DFT results

Crystal & Symmetry & Theory & Result \\
\hline
Br$_{3}$MgRb & P6$_{3}$/mmc & r2SCAN+rVV10 & volume 30.4 Å³ per atom \\
Al$_{2}$Cl$_{8}$Mn & C2/c & r2SCAN+U+rVV10 shifted to the HSE06 gap & onset of direct absorption at 1 per μm 5.80 eV; computed onset above band gap 0.16 eV; onset of direct absorption at 10 per μm 6.81 eV; direct absorption at 589 nm 0.00 per μm; efficiency of an ideal solar cell 0.5 μm thick by direct absorption 0.0 % \\
AlCu$_{14}$Pd & Amm2 & DFT-r2SCAN & states at the Fermi level 0.29 per eV per atom \\
PrPm$_{2}$In$_{3}$Te$_{6}$ & C2/m, No. 12 & r2SCAN+rVV10 & formation energy -1.16 eV per atom \\
AuO$_{4}$Sb & C2/c & DFT-r2SCAN & bulk modulus 40 GPa \\
rhombohedral KNbO3 & R3m & DFT-r2SCAN & electron density of states mass 2.4 m_e; effective density of conduction states at 300 K 9.3e+19 per cm³; distance to the next conduction band 0.00 eV; hole mass 2.0 m_e; hole density of states mass 5.5 m_e; effective density of valence states at 300 K 3.3e+20 per cm³ \\
Y3Co2Si4 & C2/m & DFT-r2SCAN & plasma frequency 2.31 eV; rms Fermi velocity 2.86 ×10⁵ m/s; resistivity times mean free path 29.4 ×10⁻¹⁶ Ω m²; lowest plasma frequency 1.53 eV; highest plasma frequency 2.75 eV; resistivity times mean free path along best axis 22.3 ×10⁻¹⁶ Ω m² \\
BaFeKNa$_{2}$O$_{18}$Si$_{4}$Ti$_{3}$ & P1 & r2SCAN+U & mean Bader charge (K) 0.87 e; mean Bader charge (Na) 0.89 e; mean Bader charge (Ba) 1.66 e; mean Bader charge (Fe) 1.94 e; mean Bader charge (Ti) 2.38 e; mean Bader charge (Si) 3.32 e \\